First-principles data

Crystal	Space group	Theory	Incompressibility [GPa]
hafnium orthosilicate	I-4m2	DFT (PBEsol)	113
CoPt5Ni2	I4/mmm	DFT (PBEsol)	262
CaAu4Sb	F-43m	DFT (PBEsol)	112
FrNa2AsO4	I-42m	PET-MAD-S 1.6 (machine-learned potential)	42
NaAsTe2	R-3m	PET-OMat-S (machine-learned potential)	31
ZrCu4ZnAl2	P4/mmm	DFT (PBEsol)	133
In8PAs3Sb4	R3m	DFT (PBEsol)	49
AgAl	Pmma	r2SCAN meta-GGA	103
YNi2SiP	I4mm	DFT (PBEsol)	159
Sn2CuIn	P4/mmm	DFT (PBEsol)	62
Mn3Pd2PtNi6	C2/m	DFT (PBEsol)	200
Sr2BiBr2	I4/mmm	SevenNet-0 (machine-learned potential)	33
Ba2Ca2AgAu3Bi4	Cm	PET-OMat-S (machine-learned potential)	39
Nb2CuSi2	Immm	MACE-MPA-0 (machine-learned potential)	217
Sn2Si3C4Ge	R3m	DFT (PBEsol)	138
NbWC	P3m1	PET-MAD-S 1.6 (machine-learned potential)	261
Ti6In2N	P4/mmm	MACE-MPA-0 (machine-learned potential)	110
TiAu2Al	Fm-3m	DFT (PBEsol)	157
NbWIr6	P-6m2	DFT (PBEsol)	366
LaZn3In	I4mm	DFT (PBEsol)	74
TaWSiC3	P3m1	HSE06 hybrid DFT	240
Zr2GaN	R3m	MACE-MPA-0 (machine-learned potential)	145
AlNb2GaSb2	P-4m2	PET-OMat-S (machine-learned potential)	115
Cs3F2Cl	P-3m1	DFT (PBEsol)	21